Simulation summary

* aqueous cleavage of the Si-N bond of Si(NH2)2(OH)-NHSiH3 (a cluster model of silicon nitride) by acetic acid, 1 M etchant, 3 more waters treated explicitly, associative channel: PBE0-D3(BJ)/SMD//B3LYP-D4 (remark: this method missed its lab check; the change with temperature is unreliable; probably overstates the barrier, as another protonated group would leave first; ωB97M-V's Si-N barriers are far below those from measured etch rates) log10 of the pseudo-first-order Eyring rate constant per bond in s⁻¹ at 80 °C and 1 mol/L etchant 3.6
* amorphous InGaZnO4 generated with a cooling rate of 270 K/ps, O atom (neighbours Ga at 1.87 Å (which has 4 O), In at 2.12 Å (4 O), In at 2.16 Å (5 O); 2.61 Å from the defect) at an O vacancy holding one H (charge +1; as H on metal; the missing O was bonded to 2 In, 1 Ga and 1 Zn; nearest metals Ga at 1.8 Å, In at 2.2 Å, In at 2.3 Å, Zn at 2.4 Å and In at 3.6 Å): HSE06 ΔSCF on r2SCAN geometries (remark: not checked against measurements; a learned potential made the glass; without the cell's charged background, about 0.2 eV higher per unit of positive charge) ΔBE(O 1s) relative to the O mean in the defect-free film 0.62 eV
* pair of neutral Ca and In atoms in vacuum, Φ = V/VC, with VC the bare-nucleus Coulomb repulsion, lowest electronic state found: scalar-relativistic r2SCAN (remark: not checked against measurements) screening function at an interatomic distance of 2 Å 0.000535, screening function at an interatomic distance of 2.2 Å 0.000227, screening function at an interatomic distance of 2.4 Å 4.03e-05, screening function at an interatomic distance of 2.6 Å -6.22e-05, screening function at an interatomic distance of 2.8 Å -0.000108
* elementary step IrCl(CO)3* + AlI2* → Ir(CO)3* + AlClI2* on Al/Ir-terminated IrAl(110): RPBE//rev-vdW-DF2 (remark: this method puts whole depositions too far uphill) ΔE_rxn (species adsorbed separately) -1.50 eV
* bare (001) surface of monoclinic HfO2, O atom (bonded to C, and to Hf of the surface) of intact adsorbed acetic acid, 0.95 nm⁻² coverage: r2SCAN ΔSCF on r2SCAN+rVV10 geometries (remark: not checked against measurements; the surface is metastable, as it has a lower form; at best metastable, as a reacted form is lower; a bond of the surface opens) O 1s CLS vs. C-bonded O in gas-phase AcOH -0.91 eV, initial-state component of the O 1s binding energy shift with respect to O bound to C in gaseous AcOH 1.11 eV, final-state term of ΔBE(O 1s) vs. gas-phase AcOH (reference O bonded to C) -2.02 eV
* clean Ru(0001), C atom (in CO; bonded to O, and to Ru of the surface; one of 2 alike) of the adsorbed product of the step Co(C5H5)(CO)* → Co(C5H5)* + CO* (earlier: CoCp(CO)2 dissociates at its bond to CO), 0.99 nm⁻² coverage: PBEsol ΔSCF on r2SCAN+rVV10 geometries (remark: not checked against measurements; not fully relaxed in its magnetic state; may be in another magnetic state; the product may have lower forms) C 1s core-electron binding energy shift (ΔCEBE) relative to C bonded to O and Co in the free CpCo(CO)2 molecule, corrected by adding the adsorbate-free surface's work function -2.02 eV
* Cl at the asymmetric 104° grain boundary (2 -3 5)/(-1 0 -1) in MnP-type NiSi, lowest-energy structure located, 3.16 solutes per nm²: GGA-PBEsol (remark: not checked against measurements; the solute changed the boundary's structure; a lower structure may exist) mean energy change per solute atom on segregation from its lowest-energy site in bulk NiSi (negative if trapped) -4.77 eV
* 5-atom Rh nanocluster on a single-layer 1T-SnS2 nanosheet, most stable isomer not lying flat on the surface: r2SCAN+rVV10 shortest Rh-Rh bond length in the cluster 2.59 angstrom, minimum distance to surface S atoms 2.14 angstrom, total Bader charge of the cluster 0.61 e, net spin magnetisation of the cluster by Hirshfeld partitioning 1.0 μ_B, energy to detach the cluster from the support with its shape held frozen (positive if bound) 10.83 eV
* wurtzite ZnO [P63mc], N migration by the vacancy mechanism, path: the lowest for long-range travel within one plane, on O's site, paired with a vacancy of O, charge +1: HSE (remark: a rival form or path lies close; not checked against measurements) lowest principal value of the elastic dipole difference, saddle point minus orientation-averaged ground state (positive = expansive) -4.7 eV, middle principal value of the elastic dipole difference between the transition state and the orientational average of the ground state, positive for expansion 1.3 eV, max. principal value of the migration dipole tensor, transition state minus orientational average of the ground state (> 0 for expansion) 5.4 eV
* Ba5Pb3 intermetallic [I4/mcm], r²SCAN geometry: LAK + Boltzmann transport with a constant mean free path (remark: the same calculation in r2SCAN missed its lab check; the structure isn't fully relaxed; so anisotropic that a polycrystal's value can lie far from the mean) ordinary RH (B ∥ a, B → 0, 295 K) -78.0 ×10⁻¹⁰ m³/C, weak-field ordinary Hall constant at 295 K for a c-axis field (positive if hole-like) 78.6 ×10⁻¹⁰ m³/C, directionally averaged low-field Hall coefficient R0 at T = 295 K -25.8 ×10⁻¹⁰ m³/C
* magnesium oxide (MgO), nitrogen replacing oxygen neighboring hydrogen in an interstitial position, 0 charge state, C_3v configuration: r²SCAN hydrogen–nitrogen bond distance in the defect center 1.010 angstrom, H···O distance from the defect H atom to the nearest acceptor it points toward 2.226 angstrom, net integrated spin magnetization 0 μ_B
* Pca2₁ ZrO2 with 6.25% Yb on cation sites, compensated by vacancies on 1.56% of O sites, stress-free boundary conditions, one quasirandom Zr30Yb2O63 simulation cell, whole-cell polarization switching that swaps polar and spacer layers: r²SCAN (remark: the same calculation in r2SCAN+rVV10 missed its lab check; real films switch at far lower fields) intrinsic switching field from the maximum slope of the energy path, forward 7.5 MV/cm, intrinsic coercive field from max. dE/dP along the path, backward switching 6.1 MV/cm
* Rh [Fm-3m], free-standing 1.14 nm thick (100) film, 6 atomic layers, with 6.9 N atoms/nm² adsorbed in an ordered layer on the top face: PBEsol on rescaled r2SCAN geometries (remark: not checked against measurements) E_ads per N atom (vs. ½ N2, negative = exothermic, ZPE excluded) -0.81 eV
* loss of H⁺ from the neutral complex [NbF4(OH)(H2O)] to give [NbOF4(H2O)]⁻ in water: LC-ωPBE-D3(BJ)/SMD//B3LYP-D4 with no outer waters and a literature proton hydration energy (remark: the same calculation in ωB97M-V/SMD missed its lab check; the method's mean absolute error on like measurements is 4.1 log units) −log Ka at 25 °C -4.6
* TiAl intermetallic [P4/mmm], free-standing wire, 0.47 nm across and running along [110],, indices of the four-atom cell, 3 atoms per repeat, as Al2Ti: r²SCAN (remark: the relaxation wasn't fully converged; magnetic here, unlike the bulk, perhaps spuriously) average bond length change upon relaxation from the ideal cut -2.7 %, greatest width of the nanowire between atomic centres 2.8 angstrom
* a-In–Ga–Zn–O with cation ratio In:Ga:Zn = 1:3:2, O atom (bonded to 3 Ga and 1 Zn; 2.52 Å from the defect) at an O vacancy holding one H (charge +1; as H on metal; the missing O was bonded to 3 Ga and 1 Zn; nearest metals Ga at 1.8 Å, Ga at 2.2 Å, Ga at 2.3 Å, Zn at 2.3 Å and Ga at 2.9 Å): HSE06 on r2SCAN geometries (remark: such values missed their lab check; a learned potential made the glass) C_Q(¹⁷O) -2.92 MHz